Computed values

Compound & Symmetry & Case & Theory & Result \\
\hline
Mg2SeTe & Cm & - & r2SCAN+rVV10 shifted to the HSE06 gap & refractive index along the b axis at 589 nm 2.31; n (λ = 589 nm, E at 31° to a) 2.31; index of refraction at 589 nm for light polarized 41° from the c-axis 2.32 \\
InRu2Zr & P4/mmm & 99Ru Mössbauer effect & r2SCAN & isomer shift at Ru nuclei with respect to a metallic Ru absorber -0.45 mm/s; signed quadrupole coupling constant (QCC) of Ru -0.45 mm/s; Ru-site Vzz -5.87 ×10²¹ V/m²; asymmetry parameter of the electric field gradient at Ru 0.05 \\
OSnTi3 & Pm-3m & - & r2SCAN & log-log slope of magnetic moment versus volume 1.33; K 142 GPa \\
Y4GeTe3 & Cmmm & - & r2SCAN+rVV10 & imaginary dielectric function ε2 (interband only) at 3 eV 5.8; imaginary dielectric function ε2 (interband only) at 5 eV 10 \\